First-principles data

Formula, Space group, experimental value, Theory, Remark, Result
orthorhombic manganese metagermanate, Pmma, "MnGeO3 (orthopyroxene (enstatite type), Pbca): refractive index = 1.834 (single crystal, at 589 nm, greatest principal value), refractive index = 1.826 (single crystal, at 589 nm, least principal value)", r2SCAN+U shifted to the HSE06 gap, -, "n (E ∥ a, λ = 589 nm) 1.99; nb(589 nm) 2.06; refractive index nc at 589 nm 2.05"
rhombohedral Cs2 O6 Pd1 Pt3, R-3m, -, r2SCAN meta-GGA, -, calculated minimum direct energy gap 0.60 eV; calculated Eg (with SOC) 0.07 eV
rhombohedral F6 Ir1 Y1, R-3, -, r2SCAN meta-GGA, -, E(VB) − E(VB−1) 0.00 eV
monoclinic Ge1 Rh1 Sc2 Si1, C2/m, -, r2SCAN meta-GGA, -, average imaginary part of the interband relative permittivity (800–2500 nm) 26
tetragonal Ga4 In4 Sn1, I4/mmm, -, r2SCAN meta-GGA, -, total DOS at the Fermi energy calculated with SOC 0.36 per eV per atom
rhombohedral Mn3 Ni1 Zr2, R-3m, -, r2SCAN meta-GGA, -, Fermi-level density of states 0.55 per eV per atom
Ca3Mn2AmO8, P4mm, -, r2SCAN+U, -, atomic volume 12.1 Å³/atom
monoclinic Al11 Ca1 Cr1, C2/m, -, r2SCAN meta-GGA, -, mean Bader atomic volume of calcium 13.9 Å3; mean Bader atomic volume of chromium 17.5 Å3; mean Bader atomic volume of aluminum 17.3 Å3
LaO(NO3), Pmmn, -, r2SCAN meta-GGA, -, zz component of the La electric-field-gradient tensor in its principal axis system 12.8 ×10²¹ V/m²; (Vxx − Vyy)/Vzz at the La site 0.73; abs(CQ) for La 63.6 MHz; highest pure quadrupole resonance frequency of lanthanum 12.9 MHz; zz component of the N electric-field-gradient tensor in its principal axis system -0.61 ×10²¹ V/m²; (Vxx − Vyy)/Vzz at the N site 0.59
rhombohedral cadmium telluride, R-3m, "CdTe (F-43m): refractive index = 2.7 (mid-IR optics), refractive index = 2.8 (at 1060 nm, 298 K)", r2SCAN+rVV10 shifted to the HSE06 gap, -, ordinary refractive index at 589 nm 3.03; refractive index nc at 589 nm 2.96
Ca2La2RhPt2, C2/m, -, r2SCAN meta-GGA, -, interband part of Im ε(ω) at a photon energy of 0.5 eV 44; interband part of Im ε(ω) at a photon energy of 0.75 eV 36; interband part of Im ε(ω) at a photon energy of 1 eV 26; interband part of Im ε(ω) at a photon energy of 1.25 eV 18; interband part of Im ε(ω) at a photon energy of 1.5 eV 17; interband part of Im ε(ω) at a photon energy of 2 eV 15
NaIrAsO6, P-31c, -, r2SCAN meta-GGA, -, electron eff. mass (ab plane) 1.2 m_0
orthorhombic Au1 Mg1 Pd1 Zn1, Pmmm, -, r2SCAN meta-GGA, -, Au–Zn nearest-neighbor distance 2.74 Å; Mg–Pd nearest-neighbor distance 2.74 Å
delafossite AgCoO2, R-3m, -, r2SCAN+U, -, zz component of the Ag electric-field-gradient tensor in its principal axis system -16.3 ×10²¹ V/m²; (Vxx − Vyy)/Vzz at the Ag site 0.00; zz component of the Co electric-field-gradient tensor in its principal axis system -0.23 ×10²¹ V/m²; (Vxx − Vyy)/Vzz at the Co site 0.00; abs(CQ) for Co 2.34 MHz; highest pure quadrupole resonance frequency of cobalt 0.501 MHz
trigonal B1 Hf1 Nb1 Sn1, P-3m1, -, r2SCAN meta-GGA, -, Hf 5d partial density of states at the Fermi level per eV per Hf atom 0.42; Nb 4d partial density of states at the Fermi level per eV per Nb atom 1.03; Sn 5s partial density of states at the Fermi level per eV per Sn atom 0.025; Sn 5p partial density of states at the Fermi level per eV per Sn atom 0.20; B 2p partial density of states at the Fermi level per eV per B atom 0.074
trigonal Cr1 Te6 Ti2, P-3m1, -, r2SCAN+rVV10, -, Cr 3d PDOS per atom integrated over occupied states 5.0; normalized first moment of the occupied Cr 3d projected density of states about EF -1.88 eV; Ti 3d PDOS per atom integrated over occupied states 2.8; normalized first moment of the occupied Ti 3d projected density of states about EF -2.36 eV; Te 5s PDOS per atom integrated over occupied states 1.8; normalized first moment of the occupied Te 5s projected density of states about EF -11.12 eV
triclinic C14H15Cl2N3Zn, P-1, -, r2SCAN+rVV10, -, E(VB) − E(VB−1) 0.04 eV
orthorhombic B1 In1 Ir2, Imm2, -, r2SCAN meta-GGA, "metallic, and in good metals electrons carry most of the heat", B/G ratio 2.57; longitudinal acoustic velocity 4.78 km/s; speed of sound (transverse waves) 2.42 km/s; average sound velocity 2.71 km/s; Debye characteristic temperature 334 K; lower limit of lattice thermal conductivity 0.91 W m⁻¹ K⁻¹
orthorhombic Au1 Ca1 Mg1, Pnma, -, r2SCAN meta-GGA, -, average QTAIM charge of Ca 1.37 e; average QTAIM charge of Mg 1.35 e; average QTAIM charge of Au -2.72 e
SrMgVF6, P-31c, -, r2SCAN+U, -, energy above the ground-state hull 29 meV per atom; mass per unit volume 3.59 g cm⁻³
hexagonal Ag1 Bi1 Sr1, P63/mmc, -, HSE06 hybrid DFT, -, calculated bandgap energy 0.00 eV
YCu11Al, C2/m, -, r2SCAN meta-GGA, -, optical absorption per unit volume of a small spherical particle in water between 400 and 700 nm 19 μm²/μm³; optical absorption per unit volume of a small spherical particle in water between 700 and 1350 nm 2.7 μm²/μm³
monoclinic C11H16Cl4, P21, -, r2SCAN + spin-orbit coupling, -, energy separation of the spin-split valence bands 0.00 meV; CB spin splitting 1 meV
orthorhombic Ag1 Te5, Cmcm, -, r2SCAN+rVV10, -, reflectance trough wavelength 720 nm; reflectivity at the dip wavelength 79 %